Calculated properties

According to DFT-r2SCAN, TiCo4Al (space group No. 216) has a Ti atomic magnetic moment μ(Ti) of -0.65 Bohr magnetons and a Co atomic magnetic moment μ(Co) of 1.63 Bohr magnetons.
At the r2SCAN shifted to the HSE06 gap level, BaHg2O2Cl2 (space group P4/mbm) shows a refractive index at 589 nm (E ⊥ c) of 2.10 and an index of refraction along c at a wavelength of 589 nm of 2.00.
According to DFT-r2SCAN, Gd4ZrO4Se4 (space group No. 12) has a number of electrons in occupied 2p states per O atom of 4.8, a barycentre of the filled part of the O 2p band referenced to the valence band edge E_v of -3.63 eV, a number of electrons in occupied 4p states per Se atom of 4.7 and a barycentre of the filled part of the Se 4p band referenced to the valence band edge E_v of -1.62 eV.
According to r2SCAN+rVV10, C33H34BLiN2O6 (space group No. 1) has a m*_h (10° off [111]) of 6.7 m_0, a m*_h (14° off [1−10]) of 18 m_0 and a m*_h (8° off [10−1]) of 30 m_0.
According to DFT-r2SCAN, AuSi (space group No. 63) has a distance between nearest silicon atoms of 2.38 Å and a first-neighbor distance r(Au–Si) of 2.46 Å.
According to r2SCAN+U+rVV10, titanium dibromide (space group No. 186) has an enthalpy of formation of -1.47 eV per atom. Experiment gives TiBr2 (P-3m1) a formation enthalpy of -402 kJ/mol (298.15 K).
According to r2SCAN+U+rVV10, K2AgNiBr6 (space group I4/m) has an EFG tensor eigenvalue V_zz for Ni of -2.94 ×10²¹ V/m², a η_Q(Ni) of 0.00, a magnitude of e²qQ/h at the Ni site of 11.5 MHz and a frequency of the uppermost Ni NQR line of 5.75 MHz.
At the r2SCAN+rVV10 level, C15H16Br2Cl2O4V (space group No. 13) shows an EFG tensor eigenvalue V_zz for V of 6.14 ×10²¹ V/m², a η_Q(V) of 0.76, a magnitude of e²qQ/h at the V site of 7.72 MHz, a frequency of the uppermost V NQR line of 1.55 MHz, an EFG tensor eigenvalue V_zz for Br of 35.2 ×10²¹ V/m² and a η_Q(Br) of 0.25.
According to r2SCAN+U+rVV10, AgCoCl4 (space group No. 13) has an EFG tensor eigenvalue V_zz for Ag of -7.65 ×10²¹ V/m², a η_Q(Ag) of 0.22, an EFG tensor eigenvalue V_zz for Co of 8.98 ×10²¹ V/m², a η_Q(Co) of 0.06, a magnitude of e²qQ/h at the Co site of 91.2 MHz and a frequency of the uppermost Co NQR line of 19.5 MHz.
According to DFT-HSE06, EuBe2(BO3)2 (space group No. 70) has a calculated band-gap energy of 3.81 eV.
At the DFT-r2SCAN level, Sc2NiSi3 (space group No. 69) shows a single-crystal elastic constant C44 of 86.8 GPa, a single-crystal elastic constant C55 of 65.2 GPa and a single-crystal elastic constant C66 of 65.0 GPa.
At the DFT-r2SCAN level, ThNbC2 (space group Pnma) shows an electronic DOS at the Fermi energy of 0.32 per eV per atom.
At the DFT-r2SCAN level, Mg6Rh5Pd (space group No. 65) shows an electronic DOS at the Fermi energy of 0.45 per eV per atom.
At the DFT-r2SCAN level, La2PtAgZn (space group No. 11) shows an interband part of Im ε(ω) at a photon energy of 3 eV of 9.8 and an interband part of Im ε(ω) at a photon energy of 5 eV of 7.0.
According to r2SCAN+U, RbNa2CrO4 (space group No. 121) has a net spin moment of 0.00 μ_B/atom.
At the DFT-r2SCAN level, Sr2PdCu4Sb3 (space group No. 115) shows a reflectivity at 450 nm of 42 %, a reflectivity at 550 nm of 46 %, a reflectivity at 633 nm of 45 % and a reflectivity at 650 nm of 43 %.
According to DFT-r2SCAN, CaB3O5(OH) (space group No. 33) has a m_e* of 0.68 m_0.
At the DFT-r2SCAN level, CaPd3P (space group No. 129) shows a bulk modulus of 117 GPa.
According to DFT-r2SCAN, HfIrAuZn (space group No. 119) has a bare Drude plasma energy of 1.82 eV, a minimum principal-axis bare plasma energy ħω_p,min of 1.70 eV, an energy of the lowest plasmon mode of 14.29 eV, a fraction of incident sunlight absorbed by an opaque specimen of 43 %, a luminous transmittance T_lum for a 10 nm thin film of 18 % and a width of the photon-energy range with hyperbolic dispersion of 0.00 eV.
According to r2SCAN+U, Mn2Nb3VO12 (space group No. 7) has a m_e* along b of 4.9 m_0 and a c-axis electron effective mass of 9.8 m_0.
According to DFT-r2SCAN, Cr2B (space group Fddd) has a mean Bader effective charge Q_B of Cr of 0.56 e and a mean Bader effective charge Q_B of B of -1.11 e.
At the DFT-r2SCAN level, Ba3Al2Ge3 (space group Cmcm) shows a ρλ along the worst axis of 172 ×10⁻¹⁶ Ω m².
At the DFT-r2SCAN level, Sc2Al (space group No. 194) shows a ρλ along the worst axis of 20.3 ×10⁻¹⁶ Ω m² and a transport spin polarization P_t of 28 %.
According to r2SCAN+U, CaCrAmO4 (space group No. 2) has an electron density-of-states effective mass of 19 m_0, a N_C (300 K) of 2.1e+21 per cm³, an energy separation to the next conduction band of the same spin of 1.88 eV, a spin splitting between the conduction band edges of 0.02 eV, an effective mass of a hole (m*_h) of 31 m_0 and an effective hole mass for density of states calculations of 16 m_0.
At the DFT-r2SCAN level, Mn5Fe5Si6 (space group No. 38) shows a Drude plasma energy ħΩ_p of 3.05 eV, a root-mean-square Fermi velocity of 2.99 ×10⁵ m/s, a ρλ of 20.6 ×10⁻¹⁶ Ω m², a minimum plasma energy ħω_p of 2.62 eV, a Drude plasma energy (maximum over directions) of 3.52 eV and a ρ × λ (best axis) of 15.8 ×10⁻¹⁶ Ω m².
At the r2SCAN+rVV10 level, Fr2LiCmI6 (space group No. 225) shows a mean Bader atomic volume of francium of 46.9 Å^3, a mean Bader atomic volume of lithium of 4.1 Å^3, a mean atomic basin volume of curium from Bader analysis of 21.0 Å^3 and a mean Bader atomic volume of iodine of 51.8 Å^3.
According to DFT-r2SCAN, Y2Ru4IrB4 (space group No. 69) (remark: metallic, and in good metals electrons carry most of the heat) has a B/G of 2.31, a longitudinal sound velocity of 5.97 km/s, a transverse speed of sound of 3.13 km/s, a Debye-averaged speed of sound of 3.50 km/s, a characteristic Debye temperature Θ of 436 K and a theoretical minimum κ_L of 1.2 W/(m·K).
At the r2SCAN+rVV10 level, C12H28Cd3N30O2 (space group C2) shows a mean Bader atomic volume of cadmium of 15.6 Å^3, a mean Bader atomic volume of carbon of 5.4 Å^3, a mean Bader atomic volume of oxygen of 19.2 Å^3, a mean Bader atomic volume of nitrogen of 14.2 Å^3 and a mean Bader atomic volume of hydrogen of 3.1 Å^3.
At the DFT-r2SCAN level, BaCaBiSbO6 (space group No. 16) shows a magnitude of e²qQ/h at the Sb site of 18.5 MHz and a frequency of the uppermost Sb NQR line of 4.94 MHz.
According to DFT-r2SCAN, YFe3Ge2 (space group No. 194) has an enthalpy of formation of -0.38 eV per atom.
At the r2SCAN shifted to the HSE06 gap level, Gd4Hf3O12 (space group No. 2) shows an optical absorption edge at 1 μm⁻¹ (direct transitions only) of 6.11 eV, a calculated optical absorption onset relative to E_g of 0.06 eV, an optical absorption edge at 10 μm⁻¹ (direct transitions only) of 6.44 eV, a direct optical absorption coefficient α at λ = 589 nm of 0.00 per μm and a maximum theoretical PV efficiency for a 0.5-micrometer-thick absorber (direct absorption only) of 0.0 %.
At the r2SCAN+rVV10 level, Ga2SnBr6 (space group R3) shows an effective mass of holes in the a–b plane of 2.4 m_0 and an effective mass of holes in the c direction of 0.50 m_0.